Si(100)-(2×1), with one H on each dimer atom, Sb atom (in C4H12N2Sb; bonded to 2 N, and to Si of the surface) of the adsorbed product of the step Si-H* + Sb(NMe2)3 → Si-Sb(NMe2)2* + HNMe2, coverage 0.85 per nm² | r²SCAN+rVV10 (remark: the product may have lower forms) | minimum Sb–N bond length: 2.04 angstrom | distance from Sb to its farthest bonded N neighbor: 2.05 angstrom | Sb–Si bond length to the surface: 2.61 angstrom | height above the topmost non-hydrogen atom of the adsorbate-free surface: 2.1 angstrom